| crystal | system | method | remark | segregation energy from the same sort of site in bulk MoSi2 (negative if bound) (most stable site) [eV] |
|---|---|---|---|---|
| interstitial B at the (112)[1-10] symmetric tilt grain boundary in C11b MoSi2 | 1.22 solute atoms per nm² | RPBE | not checked against measurements | -1.37 |